Computed values

Ru [Fm-3m], under a constant hydrostatic pressure of 8 GPa, in tension along [111], other stresses relaxed, stress and strain counted from the hydrostatic state
functional: r2SCAN meta-GGA
remark: past the first instability in r2SCAN
lowest phonon frequency (over a small supercell's wavevectors without the translations, negative if imaginary, at 5% tensile strain): -1.53 THz
lowest phonon frequency (over a small supercell's wavevectors without the translations, negative if imaginary, at 10% tensile strain): -4.20 THz
lowest phonon frequency (over a small supercell's wavevectors without the translations, negative if imaginary, at 15% tensile strain): -5.28 THz